Computed values

According to r²SCAN+rVV10, ferroelectric orthorhombic (Pca2_1) Hf0.5Zr0.5O2(111) sandwiched between short-circuited Rh(111) electrodes (6 cation planes thick, ordered alloy, fcc Rh strained to fit the film, abrupt single-domain model, polarization counted from cubic fluorite, at the interface that the polarization points away from) (remark: not checked against measurements) has an area-normalised count of contacts from film oxygen to electrode rhodium of 11.0 per nm², a shortest O(film)–Rh(electrode) distance of 1.97 Å, a mean contact distance between the film's oxygen and the electrode's rhodium atoms of 2.19 Å, an area-normalised count of contacts from film zirconium to electrode rhodium of 17.7 per nm², a shortest Zr(film)–Rh(electrode) distance of 2.93 Å and a mean contact distance between the film's zirconium and the electrode's rhodium atoms of 3.46 Å.